At the DFT (LDA) level, α-boron oxide [P3121, No. 152] (uniaxial strain ∥ [0001]: +3%) shows a theoretical lowest direct band-gap energy E_dir of 6.373 eV. At the DFT-r2SCAN level, Ag1 Bi2 La1 Li2 [P-3m1, No. 164] (constrained to the NaLi2LaBi2 lattice) shows an elastic constant C11 of 68.84 GPa, an elastic constant C12 of 18.95 GPa, an elastic constant C13 of 17.16 GPa, an elastic constant C33 of 66.45 GPa and an elastic constant C44 of 11.18 GPa. According to PET-OMat-S (machine-learned potential), Hf3 Mn2 Si4 [C2/m, No. 12] (remark: without LO-TO splitting) has a highest phonon wavenumber at q = 0 (without LO–TO splitting) of 464 cm^-1. At the DFT-HSE06 level, Al1 Cl4 I2 V1 [C2/m, No. 12] (remark: doubtful: it includes the strain energy of another functional's geometry) shows a heat of formation of -1.37 eV/atom. According to PBEsol+SOC, Sc3UCo6Ge2 [P3m1] (+1% biaxial strain in the (0001) plane) has a density of electronic states g(E) within roughly 0.4 eV on either side of the Fermi level of 1.082 states/eV per atom, an energy difference ΔE with respect to the unstrained lattice of 2.455 meV/atom and a half-trace of the in-plane stress tensor (compression negative) of 2.806 GPa. According to DFT-PBEsol, Ir7 Zn1 [Fm-3m, No. 225] has a bulk modulus B of 351 GPa. According to DFT-PBEsol, cesium metaarsenite [P3121, No. 152] has a theoretical lowest direct band-gap energy E_dir of 2.017 eV. At the DFT-HSE06 level, Ni1 Pt1 W2 [I4/mmm, No. 139] (remark: doubtful: it includes the strain energy of another functional's geometry) shows an energy relative to the ordered Pmmm structure of 27.84 meV/atom.